First-principles data

At the rVV10 level, orthorhombic scandium zirconium silicide ScZr$_3$Si$_4$ [Imm2, orthorhombic] (+3% (001) biaxial strain) shows a DOS within ~0.2 eV of E$_F$ of 0.501 states/eV per atom.

According to SevenNet-0 (machine-learned potential), rhombohedral scandium aluminum ruthenium oxide Sc$_2$AlRuO$_6$ [R3, rhombohedral] has an atomic volume of 10.8 Å³/atom.

According to DFT-PBEsol, monoclinic Ge$_3$Hf$_3$N$_8$ [Pm, monoclinic] (remark: doubtful) has a ΔH$_f$ of -0.75 eV/atom.

According to DFT-PBEsol, TiNi5 [F-43m] has an atomic volume of 11.3 Å³/atom.

At the SevenNet-0 (machine-learned potential) level, tetragonal rubidium sodium nickel fluoride RbNaNiF$_4$ [I4mm, tetragonal] (remark: without LO-TO splitting) shows a highest-frequency Γ mode without LO–TO splitting of 403 cm-1.

According to PET-MAD-S 1.6 (machine-learned potential), monoclinic hafnium palladium cobalt silicide HfPdCo$_2$Si$_4$ [Pm, monoclinic] (pressure: 8 GPa) has an atomic volume of 13.0 Å³/atom.

At the PW91 level, tetragonal intermetallic Pt$_2$AlCu$_9$ [P4/mmm, tetragonal] shows a DOS within ~0.4 eV of E$_F$ of 0.310 states/eV per atom.

According to GW (G0W0@PBE), rhombohedral gallium scandium oxide GaSc$_3$O$_6$ [R3, rhombohedral] (+0.5% (0001) biaxial strain) has a calculated min. direct gap of 6.447 eV.

According to r²SCAN+rVV10, tetragonal cesium lithium cobalt fluoride CsLiCoF$_4$ [P4/mmm, tetragonal] has a highest spin moment of any atom of 2.516 μB.

According to DFT-PBEsol, Zn4S2SeTe [P3m1] (remark: doubtful: the gap is so narrow that the bands may be inverted) has a directionally averaged hole effective mass (harmonic mean) of 0.236 m_e.

According to r²SCAN+D3(BJ), rhombohedral H$_2$O$_3$Si$_2$ [R$\bar{3}$, rhombohedral] has a calculated min. direct gap of 7.011 eV.

According to DFT-PBEsol, hexagonal zirconium oxide Zr$_3$O [P6$_3$22, hexagonal] (+1.5% (10$\bar{1}$0) biaxial strain) (remark: doubtful: the average over energy may be far from the value at the Fermi level itself, and can even change the other way) has a DOS within ~0.2 eV of E$_F$ of 0.738 states/eV per atom.

At the DFT-PBEsol level, B82 InNi$_2$ (pressure: 6 GPa) (remark: doubtful) shows a DOS within ~0.2 eV of E$_F$ of 0.627 states/eV per atom.

According to DFT-PBE, Ga3AlAs2Sb2 [Pmm2] has an a of 4.236 Å, a unit-cell edge length b of 4.242 Å, a lattice parameter c of 11.96 Å, a mass density of 4.864 g/cm3 and an avg. NN distance r$_{NN}$ of 2.563 Å.

At the rSCAN level, trigonal scandium indium aluminum nitride ScInAl$_2$N$_4$ [P3m1, trigonal] (-0.75% (11$\bar{2}$0) biaxial strain) shows a calculated band gap of 2.17 eV.

At the DFT-PBE level, hexagonal ordered NbP$_{0.5}$As$_{0.5}$ [P$\bar{6}$m2, hexagonal] shows an atomic volume of 16.8 Å³/atom.